Simulation summary

Calculations on a neutral silver vacancy (V_Ag) (site 1 of 7) in orthorhombic Ag14GaSn (space group Amm2, orthorhombic) (32-atom cell, from the pure elements) with GGA-PBEsol yield an energy of formation of 1.09 eV.

With HSE, we obtain for monoclinic CdMg2Te3 (space group Cc, monoclinic) an E_f of -0.89 eV atom⁻¹.

With PET-MAD-S 1.6 (machine-learned potential), we obtain for Y4Au5In (space group P4/mmm) (remark: without LO-TO splitting) a highest Γ-point phonon frequency of 170 cm⁻¹.

Calculations on Zr6RuBi2 (space group P31m) with rev-vdW-DF2 yield a density of states within about 0.4 eV of the Fermi energy of 0.950 states/eV per atom.

With GGA-PBEsol, we obtain for trigonal RhRu4(10-11) (space group P-3m1, trigonal) (9.3 Å film) a specific surface energy of 3.44 J/m².

Calculations on S substituting for P in Ti4P3 (space group I-43d) (1 in 12) with r2SCAN+SOC yield a density of states within about 0.4 eV of the Fermi energy of 0.690 states/eV per atom.

With GGA-PBEsol, we obtain for orthorhombic Hf5Ir6Mg(001) (space group Immm, orthorhombic) (6.5 Å film) a specific surface energy of 2.21 J/m².

With vdW-DF2, we obtain for a magnesium-for-indium substitution (Mg_In) (site 2 of 3) in monoclinic As2In3P (space group P21, monoclinic) (1 in 12) (remark: doubtful: it includes the strain energy of another functional's geometry) a substitution energy of -0.68 eV.

With GGA-PBEsol, we obtain for B19 PdTi(100) (11.3 Å film) an average nearest-neighbor distance ⟨d_NN⟩ of 2.654 Å, a film thickness (nucleus to nucleus) of 8.987 Å and a minimum nearest-neighbour distance of 2.617 Å.

With r²SCAN, we obtain for a neutral oxygen vacancy (V_O) in tetragonal AlHO4Sr3 (space group I4/mcm, tetragonal) (36-atom cell) an avg. 1NN radial relaxation around the defect (+ outward, − inward) of -0.128 Å and a greatest distance moved by any host atom of 0.158 Å.

Calculations on tetragonal ordered Ta2Ge0.5Si0.5 (space group P4/mcc, tetragonal) with GGA-PBEsol (remark: without LO-TO splitting) yield a highest Γ-point phonon frequency of 431 cm⁻¹.

With BLYP, we obtain for hexagonal NaPRb2(10-10) (space group P63/mmc, hexagonal) (4.6 Å film) a specific surface energy of 0.17 J/m².